As measured, BaF2 (Fm-3m) has a C44 of 25.68 GPa (single crystal, 298 K). cubic BaF2 [Fm-3m, no. 225] was studied in vdW-DF-cx, where its C33 equals 91.6 GPa, its C44 equals 24.6 GPa and its C66 equals 24.6 GPa.

In experiments on Ir2Y (Fd-3m), a = 7.526 Å (MgCu2 type (C15)). C15 Ir2Y was studied in r²SCAN0, where its cell length a equals 7.495 Å.